crystal & space group & system & functional & result \\
\hline
ordered Hf0.5Zr0.5Si & No. 26 & (010) facet, 5.2 Å thin film & PET-OMat-S (machine-learned potential) & specific surface energy 2.15 J/m² \\
MoVTe4 & Pmma & sheet, 1 layer & rev-vdW-DF2 & average nearest-neighbor distance 2.688 angstrom; out-of-plane distance between the outermost atoms 3.697 angstrom; unit cell dimension a 3.520 angstrom; cell length b 6.104 angstrom \\
VTaS4 & No. 65 & - & PBEsol & net magnetic moment μ 0.09 Bohr magnetons per atom \\
Sr2ZrTiO6 & P4mm & - & PBEsol & density ρ 5.200 g cm⁻³; average nearest-neighbor distance 2.077 angstrom; unit cell dimension a 5.638 angstrom; c-axis lattice parameter 4.122 angstrom; average distance between Sr and its 12 nearest neighbours 2.859 angstrom \\